{"formula": "amorphous InGaZnO4 with a low mass density of 4.75 g cm⁻³", "case": "nearest metal to an H on metal at an O vacancy holding one H (charge +1)", "xc": "r²SCAN ΔSCF", "remark": "not checked against measurements; a learned potential made the glass; without the cell's charged background, about 0.2 eV higher per unit of positive charge; some sites include a lasting rearrangement of the glass", "mean Ga 2p core-level binding-energy shift over 12 Ga sites (relative to the Ga mean in the defect-free film) [eV]": 0.37, "ΔEB(Ga 2p) relative to the Ga average in the defect-free film (minimum of 12 Ga sites) [eV]": -0.10, "ΔBE(Ga 2p) relative to the Ga mean in the defect-free film (max of 12 Ga sites) [eV]": 0.93, "mean In 3d core-level binding-energy shift over 7 In sites (relative to the In mean in the defect-free film) [eV]": 0.25, "ΔEB(In 3d) relative to the In average in the defect-free film (minimum of 7 In sites) [eV]": -0.06, "ΔBE(In 3d) relative to the In mean in the defect-free film (max of 7 In sites) [eV]": 0.51}